Calculated properties

At the transition-state theory on ωB97M-V//r²SCAN+rVV10 level, the reaction O-H* + Ir(acac)3 → O-Ir(acac)2* + Hacac (Ir(acac)3 = tris(acetylacetonato)iridium) at a full inhibitor layer of (dimethylamino)trimethylsilane (bound by SiMe3(NMe2) + H* → SiC3H9* + C2H7N; 2.8 per nm²), less one molecule per cell, on amorphous SiO$_2$ with 4.1 OH/nm² (1.45 nm² surface unit cell, gas-phase pressure of 10 Pa) (remark: not checked against measurements; from a constrained structure, not a true saddle; one patch of a glass that a learned potential made; the slab has a lower form; the top may be a constrained point on the way into the layer; with estimated vibrations) shows a k$_B$ T² d ln k/dT for the reaction from the adsorbed state at 250 °C of 1.77 eV, a log10 k$_{fwd}$ (k$_{fwd}$ in s⁻¹, adsorbed reactant) at 250 °C of -6.5, a log10 k$_r$ (reverse reaction, k$_r$ in s⁻¹) at 250 °C of 5.0 and a log10 of the reactive uptake coefficient at 250 °C of -17.6.
According to transition-state theory on rev-vdW-DF2//r²SCAN+rVV10, the reaction HfCp(NMe2)3 → Hf(C5H5)(NMe2)2* + NMe2* (HfCp(NMe2)3 = (cyclopentadienyl)tris(dimethylamido)hafnium) at a full inhibitor layer of butanoic acid (bound by nPrCOOH → C4H7O2* + ½ H2; 6.3 per nm²) on clean Ru(0001) (1.57 nm² surface unit cell, gas-phase pressure of 10 Pa) (remark: not checked against measurements; a surface atom is drawn up, over an unknown barrier; an inhibitor lifts off the surface, over an unknown barrier; from a constrained structure, not a true saddle; includes a rearrangement of the surface; its electronic state is in doubt; the inhibitors move aside, over an unknown barrier; with estimated vibrations) has a k$_B$ T² d ln k/dT for the reaction from the adsorbed state at 250 °C of 6.07 eV, a log10 k$_{fwd}$ (k$_{fwd}$ in s⁻¹, adsorbed reactant) at 250 °C of -50.1 and a log10 of the reactive uptake coefficient at 250 °C of -65.1.
According to transition-state theory on r²SCAN+rVV10, the reaction Mo(PhEt)2 → C16H19Mo* + H* (by C-H scission; Mo(PhEt)2 = bis(ethylbenzene)molybdenum) at a full inhibitor layer of ethanol (bound by EtOH → C2H5O* + ½ H2; 5.9 per nm²), less one molecule per cell, on clean Mo(110) (1.54 nm² surface unit cell, gas-phase pressure of 10 Pa) (remark: not checked against measurements; an unconfirmed saddle; the inhibitors move aside, over an unknown barrier; the reference layer relaxed to a lower form; with estimated vibrations) has a k$_B$ T² d ln k/dT for the reaction from the adsorbed state at 250 °C of 0.69 eV, a log10(ν / s⁻¹) of the reaction out of the adsorbed state at 250 °C of 12.5, a log10 k$_{fwd}$ (k$_{fwd}$ in s⁻¹, adsorbed reactant) at 250 °C of 5.9, a log10 k$_r$ (reverse reaction, k$_r$ in s⁻¹) at 250 °C of 2.1 and a log10 of the reactive uptake coefficient at 250 °C of -6.0.
At the transition-state theory on rev-vdW-DF2//r²SCAN+rVV10 level, the reaction O-H* + Hf(NMe2)4 → O-Hf(NMe2)3* + HNMe2 (Hf(NMe2)4 = tetrakis(dimethylamido)hafnium) on amorphous TiO$_2$ with 4.1 OH/nm² (1.46 nm² surface unit cell, gas-phase pressure of 10 Pa) (remark: this method missed its lab check on sticking probabilities; one patch of a glass that a learned potential made) shows a k$_B$ T² d ln k/dT for the reaction from the adsorbed state at 250 °C of 0.18 eV, a log10 k$_{fwd}$ (k$_{fwd}$ in s⁻¹, adsorbed reactant) at 250 °C of 13.0, a log10 k$_r$ (reverse reaction, k$_r$ in s⁻¹) at 250 °C of 3.5 and a log10 of the reactive uptake coefficient at 250 °C of 0.0.
According to transition-state theory on r²SCAN+rVV10, the reaction N-H* + Hf(OtBu)4 → N-Hf(OtBu)3* + tBuOH (Hf(OtBu)4 = tetrakis(tert-butoxo)hafnium) at a full inhibitor layer of acetic acid (bound by AcOH + NH2* → C2H3O2* + NH3; 4.3 per nm²), less one molecule per cell, on non-crystalline Si$_3$N$_4$ with 4.3 surface NH$_2$ and 4.3 surface NH per square nanometer (1.16 nm² surface unit cell, gas-phase pressure of 10 Pa) (remark: not checked against measurements; crowded by its periodic images; its edge-sharing tetrahedra may be unusually reactive; one patch of a glass that a learned potential made; the slab has a lower form; with estimated vibrations) has a k$_B$ T² d ln k/dT for the reaction from the adsorbed state at 250 °C of 2.26 eV, a log10(ν / s⁻¹) of the reaction out of the adsorbed state at 250 °C of 13.1 and a log10 k$_{fwd}$ (k$_{fwd}$ in s⁻¹, adsorbed reactant) at 250 °C of -8.7.
According to transition-state theory on ωB97M-V//r²SCAN+rVV10, the reaction O-H* + HfCp2Cl2 → O-Hf(C5H5)2Cl* + HCl (HfCp2Cl2 = dichlorobis(cyclopentadienyl)hafnium) at a full inhibitor layer of (dimethylamino)trimethylsilane (bound by SiMe3(NMe2) + H* → SiC3H9* + C2H7N; 2.5 per nm²) on amorphous HfO$_2$ with 6.7 OH/nm² (1.19 nm² surface unit cell, gas-phase pressure of 10 Pa) (remark: not checked against measurements; one patch of a glass that a learned potential made; with estimated vibrations) has a k$_B$ T² d ln k/dT for the reaction from the adsorbed state at 250 °C of 1.86 eV, a log10 k$_{fwd}$ (k$_{fwd}$ in s⁻¹, adsorbed reactant) at 250 °C of -4.5 and a log10 of the reactive uptake coefficient at 250 °C of -18.2.
According to transition-state theory on HSE06-D3(BJ)//r²SCAN+rVV10, the reaction Si-H* + Ru(tmm)(CO)3 → Si-Ru(CO)3(tmm·H)* (Ru(tmm)(CO)3 = tricarbonyl(trimethylenemethane)ruthenium) on Si(100)-(2×1), with one H on each dimer atom (1.18 nm² cell, gas at 10 Pa) (remark: r2SCAN+rVV10 missed its lab check on sticking probabilities; from a constrained structure, not a true saddle; with estimated vibrations) has a k$_B$ T² d ln k/dT for the reaction from the adsorbed state at 250 °C of 1.52 eV, a log10 k$_{fwd}$ (k$_{fwd}$ in s⁻¹, adsorbed reactant) at 250 °C of -0.9, a log10 k$_r$ (reverse reaction, k$_r$ in s⁻¹) at 250 °C of -3.8 and a log10 of forward reaction events per site per second at 250 °C, disregarding the reverse reaction of -9.9.
At the transition-state theory on ωB97M-V//r²SCAN+rVV10 level, the reaction O-H* + AlMe3 → O-AlMe2* + CH4 (AlMe3 = trimethylaluminium) at a full inhibitor layer of bis(dimethylamino)dimethylsilane (bound by SiMe2(NMe2)2 + H* → SiC4H12N* + C2H7N; 1.8 per nm²), less one molecule per cell, on amorphous Al2O3 with 7.2 OH per nm² (1.11 nm² cell, gas at 10 Pa) (remark: not checked against measurements; one patch of a glass that a learned potential made; the slab has a lower form; with estimated vibrations) shows a k$_B$ T² d ln k/dT for the reaction from the adsorbed state at 250 °C of 0.87 eV, a log10 k$_{fwd}$ (k$_{fwd}$ in s⁻¹, adsorbed reactant) at 250 °C of 4.7, a log10 k$_r$ (reverse reaction, k$_r$ in s⁻¹) at 250 °C of -9.0, a k$_B$ T² d ln k$_{des}$/dT for the gaseous product at 250 °C of 0.18 eV, a decadic logarithm of the rate constant for release of the gaseous product from the surface in s⁻¹ at 250 °C of 11.3 and a log10 of the reactive uptake coefficient at 250 °C of 0.0.
At the transition-state theory on rev-vdW-DF2//r²SCAN+rVV10 level, the reaction Ru(tmm)(CO)3 → Ru(tmm)(CO)2* + CO* (Ru(tmm)(CO)3 = tricarbonyl(trimethylenemethane)ruthenium) at a full inhibitor layer of hexafluoroacetylacetone (enol) (bound by Hhfac → C5HO2F6* + ½ H2; 2.8 per nm²) on clean TiN(100) (1.78 nm² surface unit cell, gas-phase pressure of 10 Pa) (remark: not checked against measurements; from a constrained structure, not a true saddle; its electronic state is in doubt; with estimated vibrations) shows a k$_B$ T² d ln k/dT for the reaction from the adsorbed state at 250 °C of 4.03 eV, a log10 k$_{fwd}$ (k$_{fwd}$ in s⁻¹, adsorbed reactant) at 250 °C of -27.5 and a log10 of the reactive uptake coefficient at 250 °C of -42.8.
According to transition-state theory on r²SCAN+rVV10, the reaction Hf(NMe2)4 → C8H23HfN4* + H* (by C-H scission; Hf(NMe2)4 = tetrakis(dimethylamido)hafnium) at a full inhibitor layer of methoxytrimethylsilane (bound by SiMe3(OMe) → SiC4H11O* + ½ H2; 2.7 per nm²), less one molecule per cell, on bare W(110) (1.48 nm² cell, gas at 10 Pa) (remark: not checked against measurements; with estimated vibrations) has a k$_B$ T² d ln k/dT for the reaction from the adsorbed state at 250 °C of 0.38 eV, a log10(ν / s⁻¹) of the reaction out of the adsorbed state at 250 °C of 8.5, a log10 k$_{fwd}$ (k$_{fwd}$ in s⁻¹, adsorbed reactant) at 250 °C of 4.8, a log10 k$_r$ (reverse reaction, k$_r$ in s⁻¹) at 250 °C of -1.0 and a log10 of the reactive uptake coefficient at 250 °C of -4.7.
At the transition-state theory on r²SCAN+rVV10 level, the reaction HfCl4 → HfCl3* + Cl* at a full inhibitor layer of bis(dimethylamino)dimethylsilane (bound by SiMe2(NMe2)2 → SiC6H17N2* + ½ H2; 0.7 per nm²) on bare Co(0001) (1.47 nm² cell, gas at 10 Pa) (remark: not checked against measurements; with estimated vibrations) shows a k$_B$ T² d ln k/dT for the reaction from the adsorbed state at 250 °C of 0.36 eV, a log10(ν / s⁻¹) of the reaction out of the adsorbed state at 250 °C of 13.1, a log10 k$_{fwd}$ (k$_{fwd}$ in s⁻¹, adsorbed reactant) at 250 °C of 9.7, a log10 k$_r$ (reverse reaction, k$_r$ in s⁻¹) at 250 °C of 8.4 and a log10 of forward reaction events per site per second at 250 °C, disregarding the reverse reaction of 4.1.
According to transition-state theory on optB88-vdW//r²SCAN+rVV10, the reaction CoCp2 → C10H9Co* + H* (by C-H scission; CoCp2 = bis(cyclopentadienyl)cobalt) at a full inhibitor layer of butanethiol (bound by BuSH → C4H9S* + ½ H2; 6.1 per nm²), less one molecule per cell, on clean Cu(111) (1.48 nm² surface unit cell, gas-phase pressure of 10 Pa) (remark: not checked against measurements; with estimated vibrations) has a k$_B$ T² d ln k/dT for the reaction from the adsorbed state at 250 °C of 2.23 eV, a log10 k$_{fwd}$ (k$_{fwd}$ in s⁻¹, adsorbed reactant) at 250 °C of -10.3, a log10 k$_r$ (reverse reaction, k$_r$ in s⁻¹) at 250 °C of 7.6 and a log10 of the reactive uptake coefficient at 250 °C of -21.1.
According to transition-state theory on rev-vdW-DF2//r²SCAN+rVV10, the reaction O-H* + HfCp2Cl2 → O-Hf(C5H5)2Cl* + HCl (HfCp2Cl2 = dichlorobis(cyclopentadienyl)hafnium) on Cu2O(100) with 5.6 bridging OH per nm² (a model of copper's native oxide) (1.43 nm² cell, gas at 10 Pa) (remark: this method missed its lab check on sticking probabilities) has a k$_B$ T² d ln k/dT for the reaction from the adsorbed state at 250 °C of 0.49 eV, a log10 k$_{fwd}$ (k$_{fwd}$ in s⁻¹, adsorbed reactant) at 250 °C of 8.1, a log10 k$_r$ (reverse reaction, k$_r$ in s⁻¹) at 250 °C of 11.1 and a log10 of the reactive uptake coefficient at 250 °C of -2.4.